PBE run on cobalt, (110) thin film, about 9 Å thick finished: work function = 4.5 eV